Simulation summary

formula & symmetry & case & theory & remark & result \\
\hline
α-quartz SiO2 & - & interstitial He diffusion, q = 0 & RPA+ on r²SCAN's orbitals & this method missed its lab check & migration barrier (along [0 0 1]) 0.27 eV \\
SiGe & F-43m & Ta migration by the interstitial mechanism, ordered zinc-blende, charge 0, unpaired electrons: 1 & DFT-HSE06 & If the spin changes on the way, to 3 unpaired electrons, the barrier in r2SCAN could be as low as 2.05 eV; If the spin changes on the way, to 3 unpaired electrons, the barrier in HSE06 could be as low as 2.01 eV & migration barrier (in all three dimensions) 2.26 eV \\
ZnS & - & Ti migration by the interstitial mechanism, zinc-blende, charge +2, unpaired electrons: 2 & RPA+ on HSE06's orbitals & this method missed its lab check & migration barrier (in all three dimensions) 1.24 eV \\
Ba2ZnUO6 & Fm-3m & O vacancy (V_O) diffusion, ion charge: -2, path: the easiest & r²SCAN on a learned potential's paths & - & migration barrier 0.70 eV \\
zinc-blende CdTe & - & interstitial Na diffusion, q = +1 & RPA+ on HSE06's orbitals & this method missed its lab check & migration barrier (in all three dimensions) 0.58 eV \\
cuprite Cu2O & - & interstitial Au diffusion, q = +1 & DFT-r2SCAN & The lowest form's or the saddle's largest moves, in the smaller cell and then in HSE06, add up to over 0.8 Å, so HSE06's value is less sure & migration barrier (in all three dimensions) 0.36 eV \\
bixbyite Sc2O3 & - & interstitial Sb diffusion, q = +1 & DFT-HSE06 & - & migration barrier (in all three dimensions) 2.50 eV \\
Zn2TeSe & P-4m2 & Zn migration by the vacancy mechanism, charge: 2, path: the easiest & r²SCAN+rVV10 on a learned potential's paths & - & migration barrier 0.95 eV \\
CaScO(BO3) & Pnma & Ca vacancy (V_Ca) diffusion, ion charge: 2, path: the easiest & r²SCAN on a learned potential's paths & - & migration barrier 1.57 eV \\
β-Ga2O3 & - & F–vacancy pair moving on the O sublattice, q = +1 & DFT-HSE06 & this method missed its lab check & migration barrier (along [0 1 0]) 3.52 eV \\
MoSi2-type Ti2Pd & - & Ti vacancy (V_Ti) diffusion, path: the easiest & r²SCAN on a learned potential's paths & - & migration barrier 0.66 eV \\
bixbyite Y2O3 & - & interstitial Ta diffusion, q = +2, unpaired electrons: 3 & DFT-r2SCAN & If the spin changes on the way, to 1 unpaired electrons, the barrier in r2SCAN could be as low as 2.12 eV; If the spin changes on the way, to 1 unpaired electrons, the barrier in HSE06 could be as low as 2.26 eV & migration barrier (in all three dimensions) 2.33 eV \\
bulk 2H-WS2 & - & interstitial H diffusion, q = -1 & RPA+ on HSE06's orbitals & r2SCAN's barrier changed by -0.10 eV from the smaller supercell to the larger, so it may not be converged in the cell's size; The program warned of gap_may_close; this method missed its lab check & migration barrier (within the (0 0 1) plane) 0.46 eV \\
SnO & P4/nmm & Br migration by the interstitial mechanism, tetragonal, charge +1 & DFT-r2SCAN & - & migration barrier (within the (0 0 1) plane) 0.93 eV; upper bound on the migration barrier (in all three dimensions) 2.34 eV \\
ordered ferroelectric Hf0.5Zr0.5O2 & - & interstitial He diffusion, q = 0 & RPA+ on HSE06's orbitals & this method missed its lab check & migration barrier (within the (0 1 0) plane) 1.44 eV \\
corundum Al2O3 & - & interstitial Ga diffusion, q = +3 & DFT-r2SCAN & - & migration barrier (in all three dimensions) 2.74 eV \\
monoclinic HfO2 & - & interstitial H diffusion, q = -1 & DFT-r2SCAN & The r2SCAN search in the smaller supercell gave a path whose top lies 0.5 eV above this path's highest saddle in that same cell & migration barrier (within the (1 0 0) plane) 1.63 eV; upper bound on the migration barrier (in all three dimensions) 2.07 eV \\
wurtzite ZnO & - & interstitial N diffusion, q = +1, unpaired electrons: 2 & DFT-r2SCAN & this method missed its lab check & migration barrier (in all three dimensions) 2.77 eV \\
zinc-blende ZnSe & - & interstitial Cr diffusion, q = +2, unpaired electrons: 4 & DFT-r2SCAN & - & migration barrier (in all three dimensions) 0.66 eV \\
diamond-cubic C & - & interstitial vanadium diffusion, q = 0, unpaired electrons: 1 & DFT-r2SCAN & - & migration barrier (in all three dimensions) 2.11 eV \\
zircon-type HfSiO4 & - & interstitial Br diffusion, q = +1 & DFT-HSE06 & - & migration barrier (along [0 0 1]) 0.29 eV \\
AlN & P63mc & Sc migration by the vacancy mechanism, wurtzite, on Al's site, paired with a vacancy of Al, charge -3 & DFT-r2SCAN & - & migration barrier (within the (0 0 1) plane) 2.49 eV; top of the highest hop in which the guest moves 1.36 eV; upper bound on the migration barrier (in all three dimensions) 2.72 eV \\
MgB9N & R-3m & Mg migration by the vacancy mechanism, charge: 2, path: the easiest & HSE06 on a learned potential's paths & - & migration barrier 1.12 eV \\
zinc-blende ZnTe & - & interstitial N diffusion, q = -1 & DFT-r2SCAN & The final single points moved r2SCAN's barrier by +0.13 eV, so it depends on the k-points, or on which electronic state a run finds; this method missed its lab check & migration barrier (in all three dimensions) 0.80 eV \\